DFT results

Task: estimate the rVV10 result for the neutral germanium vacancy in ordered Ge₀.₅Si₀.₅C in P6̄m2 (36-atom cell, chemical potentials of the pure elements).
Answer: defect formation energy 6.98 eV

Q: What does PW91 give for a KCoMnAs₂(100) slab in I4̄m2 (7.6-Å-thick slab)?
A: The work function is 3.58 eV.

Q: What does BLYP give for TiNbO₄ in I4̄m2?
A: The computed band gap is 0.00 eV.

Q: What does r²SCAN give for an A-type lutetia(0001) slab in P3̄m1 (11.5-Å-thick slab)?
A: The ionization potential is 6.96 eV.

Task: estimate the DFT-LDA result for an AlBN₂(010) slab in Cm (8.1-Å-thick slab).
Answer: ionization potential 5.00 eV

Q: What does PBE+D3(BJ) give for the neutral sulfur vacancy in a sheet of AsSbSTe₂ (supercell of 35 atoms at an in-plane biaxial strain of +1.5%) (remark: doubtful)?
A: The electron affinity is 5.19 eV.

Q: What does SevenNet-0 (machine-learned potential) give for a substitutional phosphorus impurity at the silicon site in PbSi₂C₃ in Imm2 (substituted fraction x = 1/10)?
A: The substitution energy is 0.15 eV.

Q: What does CHGNet 0.3.0 (machine-learned potential) give for the (10-10) surface of ZrTi2C3 in P-3m1 (8.2 Å film)?
A: The surface energy is 2.79 J/m².